* ZrHfGeSiO8 in Pmmm: B3LYP calculated energy gap 3.31 eV
* LiP5 in Pna2_1, germanium at the phosphorus position (Ge_P) (site 5 of 5), on 1 of 20 sublattice sites: DFT (PBEsol) total magnetic moment per cell 0.901 μ_B, largest atomic spin magnetic moment 0.227 μ_B
* Sr2HfSiO6 in Fm-3m, (110) facet, 5.5 Å thick: r2SCAN meta-GGA E_vac − E_CBM 2.84 eV
* rock-salt TiN in Fm-3m, (001) surface, 12.6 Å film: DFT (PBE) (remark: doubtful: it includes the strain energy of another functional's geometry) surface formation energy 1.13 J/m^2